Calculated properties

Q: What does MACE-MPA-0 (machine-learned potential) give for a neutral S vacancy (site 2 of 2) in HgZn₅S₄Te₂ [R3, rhombohedral] (24-atom supercell, referenced to the pure elements)?
A: The E_form is 2.55 eV.

Q: What does DFT (PBEsol) give for a neutral Bi vacancy (6-fold site) in Bi₅S₈ [F4̄3m, cubic] (26-atom supercell, Bi-rich conditions)?
A: The E_form is 4.27 eV.

Q: What does vdW-DF3-opt2 give for a neutral Cu vacancy in Ba₂Cu₂HfS₅ [C2/m, monoclinic] (30-atom supercell, referenced to the pure elements) (remark: doubtful: it includes the strain energy of another functional's geometry)?
A: The E_form is 0.85 eV.

Q: What does SevenNet-l3i5 (machine-learned potential) give for neutral Li at an interstitial site in BaSrAl₄O₈ [Imm2, orthorhombic] (28-atom supercell, referenced to the pure elements)?
A: The E_form is 0.72 eV.